Within transition-state theory on PBEsol with r²SCAN+rVV10's prefactor, a single Co adatom on two layers of pseudomorphic Pd on Ru(0001) (remark: not checked against measurements; the added element's arrangement is assumed; only a scale, as the barrier is under 3 kT) is found to have a hopping rate per path in the easiest direction at 250 °C of 9.5e+10 s⁻¹ and a hopping rate per path in the easiest direction at 400 °C of 1.7e+11 s⁻¹.
Within transition-state theory on r²SCAN+rVV10, the Co monomer on Cu(100) with a quarter of the first-layer atoms replaced by Ir (remark: not checked against measurements; the adatom is partly embedded, or the surface buckles under it; the added element's arrangement is assumed) is found to have a hopping rate per path in the easiest direction at 25 °C of 6300 s⁻¹, a hopping rate per path in the easiest direction at 100 °C of 370000 s⁻¹, a hopping rate per path in the easiest direction at 250 °C of 3.9e+07 s⁻¹ and a hopping rate per path in the easiest direction at 400 °C of 5.2e+08 s⁻¹.